At the DFT (r2SCAN) level, W substituting for Al at the Σ5 (210)[001] symmetric tilt grain boundary in CsCl-type RuAl (most stable site, one solute atom per 1.19 nm²) shows a minimum W-Ru distance from the solute of 2.56 angstrom, a minimum W-Al distance from the solute of 2.86 angstrom, a Q_Bader(W solute) of 0.85 e and a tungsten solute atomic volume from Voronoi analysis of 14.4 Å^3.